Calculated properties

HSE06-D3(BJ) on r2SCAN+rVV10 geometries gives one H atom on free-standing monolayer h-BN with a 21.8° tilt boundary of pentagons and heptagons, with B-B bonds (the relaxed defect's two sides differ, and one is called the upper, at the transition state for passing through) a total magnetic moment μ$_{tot}$ (spin contribution) of 1 Bohr magnetons. r²SCAN gives Mg in an interstitial position in rhombohedral BaTiO$_{3}$ a Bader charge of the Mg atom in charge state +2 of 1.71 e. HSE06 on r2SCAN+rVV10 geometries predicts that antipolar orthorhombic (Pbca) ZrO$_{2}$ co-doped with 6.25 cat.% Sr and 6.25 cat.% W (stress-free, one quasi-random Zr28Sr2W2O64 cell) (remark: not checked against measurements) has an E − E_Pca2_1 of -4.8 meV per formula unit. r²SCAN predicts that a Rh atom occupying a W lattice site in WO$_{3}$ in P2$_{1}$/c (remark: the spin is unsure) has a Rh local moment for q = 0 (PAW sphere) of 1.20 Bohr magnetons, a Rh local moment for q = -1 (PAW sphere) of 0.90 Bohr magnetons and a Rh local moment for q = -2 (PAW sphere) of 0.47 Bohr magnetons. RPBE//rev-vdW-DF2 gives the reaction 3 Al(CH3CH(CH2)CH3)3(g) + 2 NiCp(NO)(g) → Ni2Al3(s) + 2 CpH(g) + 9 CH3C(CH2)CH3(g) + 7/2 H2(g) + 2 NO(g) (remark: this method missed its lab check, putting depositions too far uphill) a reaction energy (electronic) of 3.15 eV, a free energy of reaction, ΔG$_{r}$, at 200 °C and a partial pressure of 1 bar for each gas of -6.29 eV, a free energy of reaction, ΔG$_{r}$, at 300 °C and a partial pressure of 1 bar for each gas of -8.00 eV and a free energy of reaction, ΔG$_{r}$, at 400 °C and a partial pressure of 1 bar for each gas of -9.70 eV. optB86b-vdW on r2SCAN geometries gives vacancy-assisted Sb migration in AuAl$_{2}$ in Fm$\bar{3}$m (on Al's site, paired with a vacancy of Al) (remark: not checked against measurements) a binding energy of the solute–vacancy pair (positive values mean binding) of 0.55 eV. r²SCAN gives an O atom (bonded to 2 Ga and 1 Zn; 2.95 Å from the defect) at interstitial H (charge -1; as H on metal; nearest metals Ga at 1.6 Å, Zn at 2.0 Å, Ga at 3.1 Å, Zn at 3.1 Å and Zn at 3.2 Å) in amorphous Ga-Zn-O with Ga:Zn = 5:1 (remark: not checked against measurements; a learned potential made the glass; usually not the lowest form at this charge; includes a lasting rearrangement of the glass; without the cell's charged background, about 0.2 eV higher per unit of positive charge; with the core hole its sign may differ) an initial-state chemical shift of the O 1s binding energy from its mean in the defect-free film of -0.43 eV and an initial-state O 1s core-level binding energy shift relative to the same atom in the defect-free structure of -0.05 eV. r²SCAN gives substitutional N paired with O in an interstitial position in α-Ge (net spin 0 μB at charge +1 and 1 μB at charge 0) (remark: depends on the cell's size; such barriers missed their lab check, and real ones can be far lower) a classical hole trapping barrier from configuration-coordinate potential energy curves, defect charge 0 before capture of 0.09 eV. rev-vdW-DF2 gives adsorbed atomic I on Si-terminated NiSi$_{2}$(111) precovered with 7.8 × 10¹⁴ Cl atoms/cm² (1.15 nm² cell) (remark: the surface itself rearranges; the layer rearranges into a higher form than its reference, and a lower one may exist) a shortest I-Si distance (adsorbate I, surface Si) of 2.47 Å. PBEsol on rescaled r2SCAN geometries predicts that the V_Ru–N complex in RuO$_{2}$ in P4$_{2}$/mnm (N next to 1 O, one O atom moved from its own site to a site of Ru, including the vacancy's formation, N taken from N2 gas, removed Ru referred to the pure element) (remark: not checked against measurements; run without spin, though r2SCAN would give the crystal moments) has a solution energy without ZPE correction of 3.95 eV and a zero-point-corrected dissolution energy (zero-point term from r²SCAN) of 4.02 eV. HSE06-D3//r2SCAN+rVV10 gives AlMe2(OiPr) adsorbed on α-cristobalite SiO2(101) with 4.9 F per nm² (coverage 0.61 per nm², intact) (remark: not checked against measurements; counts from the monomer, though the vapour can be largely dimers) an adsorption energy (negative if bound) of -1.30 eV. HSE predicts that S on As's site next to a vacancy of As in zinc-blende GaAs in F-43m (net spin 1 μB at charge +1 and 0 μB at charge 0) (remark: one charge is never the lowest (negative U); one vibration describes it poorly; from an extrapolated curve; such values missed their lab check) has a Huang–Rhys factor on the q = +1 potential energy surface, starting from the q = 0 structure of 53.